Calculated properties

- low-density a-InGaZnO4 model with ρ = 5.24 g·cm⁻³, O atom (of a hydroxyl; neighbours Ga at 1.84 Å (which has 4 O), Zn at 2.00 Å (4 O); H at 0.982 Å; 0.98 Å from the defect) at interstitial H (charge +1; as a hydroxyl; nearest metals Ga at 2.3 Å, Zn at 2.6 Å, Zn at 2.8 Å, Ga at 3.3 Å and In at 3.5 Å): r2SCAN with a full core hole (remark: such values missed their lab check; a learned potential made the glass) change in oxygen K-edge X-ray absorption onset energy from that of the same atom without the defect 1.84 eV, E_centroid(with defect) − E_centroid(without defect) for the same atom's O K-edge absorption 0.91 eV
- amorphous In-Ga-Zn oxide (In:Ga:Zn = 4:2:3), O atom (of a hydroxyl; neighbours In at 2.08 Å (which has 6 O), In at 2.20 Å (5 O); H at 0.971 Å; 0.97 Å from the defect) at interstitial H (charge +1; as a hydroxyl; nearest metals Ga at 2.4 Å, Zn at 2.5 Å, In at 2.5 Å, Zn at 2.7 Å and In at 2.7 Å): r2SCAN with a full core hole (remark: such values missed their lab check; a learned potential made the glass) change in oxygen K-edge X-ray absorption onset energy from that of the same atom without the defect 2.01 eV, E_centroid(with defect) − E_centroid(without defect) for the same atom's O K-edge absorption 0.90 eV
- amorphous indium gallium oxide with an atomic In:Ga ratio of 1:1, O atom (neighbours In at 2.04 Å (which has 6 O), In at 2.14 Å (5 O), In at 2.15 Å (7 O); 3.4 Å from the defect) at an O vacancy (charge 0; the missing O was bonded to 1 In and 2 Ga; nearest metals Ga at 1.4 Å, Ga at 1.6 Å, In at 2.6 Å, In at 3.8 Å and In at 3.9 Å): r2SCAN with half a core hole (remark: such values missed their lab check; a learned potential made the glass) change in oxygen K-edge X-ray absorption onset energy from that of the same atom without the defect -0.45 eV, E_centroid(with defect) − E_centroid(without defect) for the same atom's O K-edge absorption 0.24 eV